Calculated properties

Crystal; Case; Theory; Remark; Net Ni growth per cycle (100 °C) [atoms/nm²]; Net Ni growth per cycle (200 °C) [atoms/nm²]; Net Ni growth per cycle (300 °C) [atoms/nm²]; Net Ni growth per cycle (400 °C) [atoms/nm²]
thermal ALD of Ni on Ni(111) from Ni(CH2CHCH2)Cp, then NH3; doses: 10 Pa for 2 s then 100 Pa for 10 s, with 5 s purges; a mean-field microkinetic model on RPBE//rev-vdW-DF2 (worse than guessing on published processes); "this model missed its lab check; the model has no sink for the precursor's carbon, so any that stays limits growth; saturation is unsure, as dense layers rebuild the surface; no growth of Ni; that may be false, as this functional puts deposition too far uphill"; 0.00; 0.00; 0.00; 0.00